First-principles data

Sc2RuPt (P4/mmm, No. 123) by DFT (r2SCAN) → resistivity times mean free path along worst axis 23.1 ×10⁻¹⁶ Ω m²
HfMo4 (C2/m, No. 12) by DFT (r2SCAN) → resistivity times mean free path along worst axis 11.4 ×10⁻¹⁶ Ω m²
TiV4Ru5 (P4/mmm, No. 123) by DFT (r2SCAN) → resistivity times mean free path along worst axis 14.1 ×10⁻¹⁶ Ω m², spin polarisation of current 9 %
TiMoGa6 (P4/mmm, No. 123) by DFT (r2SCAN) → resistivity times mean free path along worst axis 31.2 ×10⁻¹⁶ Ω m²
Sr4In3Si (Pmm2, No. 25) by DFT (r2SCAN) → resistivity times mean free path along worst axis 408 ×10⁻¹⁶ Ω m²
Mg6Rh5Ir (Immm, No. 71) by DFT (r2SCAN) → resistivity times mean free path along worst axis 8.85 ×10⁻¹⁶ Ω m²
ScZr3Rh4 (Pmmm, No. 47) by DFT (r2SCAN) → resistivity times mean free path along worst axis 9.98 ×10⁻¹⁶ Ω m²
LaCu4Al (Cmmm, No. 65) by DFT (r2SCAN) → resistivity times mean free path along worst axis 16.0 ×10⁻¹⁶ Ω m²